Computed values

Crystal & Space group & Method & Surface energy σ [J/m^2] \\
\hline
Sc$_{3}$C$_{4}$(101) & P4/m & r²SCAN & 1.41 \\